Formula	Symmetry	Case	Functional	Remark	E$_{form}$ [eV]
LaTa$_6$Sn$_6$	P6/mmm	neutral La self-interstitial, 26-atom supercell, referenced to the pure elements	rev-vdW-DF2	doubtful: it includes the strain energy of another functional's geometry	3.53
Ge$_7$S$_3$SeTe$_3$	P1	neutral S self-interstitial, 70-atom supercell, referenced to the pure elements	DFT (r2SCAN)	doubtful: it includes the strain energy of another functional's geometry	1.35